Calculated properties

Q: What does transition-state theory on optB88-vdW//r2SCAN+rVV10 give for GeCl4 adsorbed on Si0.5Ge0.5(100)-(2×1):H (1 H per dimer atom) (1.22 nm² surface unit cell) (remark: not checked against measurements; one random arrangement of the alloy)?
A: The log10 of the first-order rate constant for molecular desorption in s⁻¹ at 150 °C is 11.6, the log10 of the first-order rate constant for molecular desorption in s⁻¹ at 250 °C is 12.4 and the log10 of the first-order rate constant for molecular desorption in s⁻¹ at 350 °C is 12.9.